Task: estimate the PBEsol on r²SCAN geometries result for gold diffusion by exchange with a vacancy in orthorhombic iridium monosilicide (IrSi) in Pnma (on Ir's site, paired with a vacancy of Ir, axes b < a < c, rich limits set by the pure elements or spontaneous vacancies, ignoring other compounds) (remark: the same calculation in r2SCAN missed its lab check; an upper bound; diffusion in real samples may be far faster).
Answer: activation energy of diffusion with equilibrium vacancies, Ir-rich 4.96 eV and activation energy of diffusion with equilibrium vacancies, Si-rich 3.51 eV

Task: estimate the optB86b-vdW on r²SCAN geometries result for iron diffusion by exchange with a vacancy in hexagonal zirconium diboride (ZrB₂) in P6/mmm (on Zr's site, paired with a vacancy of Zr, rich limits set by the pure elements or spontaneous vacancies, ignoring other compounds) (remark: the same calculation in r2SCAN missed its lab check; may not be converged with the cell's size; diffusion in real samples may be far faster).
Answer: activation energy of diffusion with equilibrium vacancies, Zr-rich 9.98 eV and activation energy of diffusion with equilibrium vacancies, B-rich 6.82 eV

Q: What does PBEsol on r²SCAN geometries give for silver diffusion by exchange with a vacancy in cubic aluminum (Al) in Fm3̄m (on Al's site, paired with a vacancy of Al) (remark: the same calculation in r2SCAN missed its lab check on differences between solutes)?
A: The intrinsic diffusion activation energy (equilibrium vacancies) is 1.24 eV and the extrinsic diffusion activation energy (fixed vacancy concentration) is 0.55 eV.

Task: estimate the r²SCAN result for calcium diffusion by exchange with a vacancy in hexagonal palladium silicide (Pd₂Si) in P6̄2m (on Pd's site, paired with a vacancy of Pd, rich limits set by the pure elements or spontaneous vacancies, ignoring other compounds) (remark: this method missed its lab check; diffusion in real samples may be far faster).
Answer: activation energy of diffusion with equilibrium vacancies, Pd-rich 2.35 eV and activation energy of diffusion with equilibrium vacancies, Si-rich 1.31 eV

Task: estimate the r²SCAN result for potassium diffusion by exchange with a vacancy in cubic niobium (Nb) in Im3̄m (on Nb's site, paired with a vacancy of Nb) (remark: this method missed its lab check on differences between solutes).
Answer: intrinsic diffusion activation energy (equilibrium vacancies) 2.66 eV and extrinsic diffusion activation energy (fixed vacancy concentration) -0.13 eV